We ran PBEsol on Ir4SnZn3 (space group I4/mmm, #139) and found that its DOS within ~0.2 eV of EF is 0.262 states/eV per atom.